Calculated properties

formula & space group & case & functional & remark & result \\
\hline
rhombohedral strontium disilicide (11$\bar{2}$0) & R$\bar{3}$m & film thickness 5.8 Å & DFT-PBE & doubtful & average DOS within approximately ±0.2 eV of the Fermi level 0.059 states/eV per atom \\
trigonal Mo$_{2}$Nb (10$\bar{1}$0) & P$\bar{3}$m1 & film thickness 13.1 Å & WC & - & calculated VBM–CBM gap 0.00 eV \\
InAlO3 & R3 & - & DFT-PBEsol & doubtful & orientationally averaged effective hole mass (harmonic average) 2.695 m0 \\
hcp Al & P63/mmc & - & DFT-r2SCAN & - & average DOS within approximately ±0.2 eV of the Fermi level 0.385 states/eV per atom; Fermi-surface average of v$_{F}$ 15.42 10⁵ m/s \\
C14 HfAl2 & P63/mmc & neutral Hf-on-Al antisite (site 1 of 2), 36-atom cell & DFT-PBE & - & average DOS within approximately ±0.4 eV of the Fermi level 0.490 states/eV per atom \\
trigonal Al$_{2}$N$_{3}$Sc & P3m1 & neutral V$_{\mathrm{N}}$ center (next to 1 Al and 3 Sc), 24 atoms/cell & DFT-PBEsol & doubtful: the moment doesn't fit the electron count, so bands are partly filled on this k-mesh & total spin moment m$_{s}$ of the cell 0.874 Bohr magnetons; maximum site-projected spin moment 0.130 Bohr magnetons \\
rhombohedral Cd$_{5}$S$_{2}$SeTe$_{2}$ & R3m & - & Stillinger-Weber (force field) & - & arithmetic mean of the Voigt and Reuss shear moduli 26.94 GPa; E$_{VRH}$ 68.40 GPa; elastic stiffness coefficient c$_{11}$ 84.17 GPa; elastic stiffness coefficient c$_{12}$ 30.77 GPa; elastic stiffness coefficient c$_{13}$ 30.01 GPa; elastic stiffness coefficient c$_{33}$ 95.90 GPa \\
rhombohedral GaPtSrZn (11$\bar{2}$0) & R3m & film thickness 8.7 Å & DFT-PBEsol & doubtful & average DOS within approximately ±0.2 eV of the Fermi level 0.549 states/eV per atom \\
orthorhombic Lu$_{2}$O$_{2}$S & Ima2 & - & DFT-PBEsol & - & bulk modulus 125 GPa \\
orthorhombic O$_{5}$TiW (100) & Pmn2$_{1}$ & film thickness 7.6 Å & DFT (LDA) & - & calculated VBM–CBM gap 2.05 eV \\
rhombohedral PbSSnTe & R3m & - & DFT-PBEsol & - & lowest zone-center optical phonon frequency (negative if imaginary) 35.32 cm^-1 \\
hexagonal thorium monosilicide & P6$_{3}$/mmc & - & DFT-r2SCAN & - & average DOS within approximately ±0.4 eV of the Fermi level 0.409 states/eV per atom \\